Calculated properties

HSE06 gives a regular near-interface Si–Si bond in SiO₂/Si₀.₇₅Ge₀.₂₅(001) (Si₀.₇₅Ge₀.₂₅ pseudomorphic to Si) (1.6 Å into the Si0.75Ge0.25 from interface 1, total charge 0, reaction: Si-Si + H2S → Si-SH + H-Si) (remark: one path at one site in one model; an end point may not be fully relaxed; more than one step, with one saddle converged; not checked against measurements) a ΔETS vs. neutral site + H₂S(g) of 3.16 eV.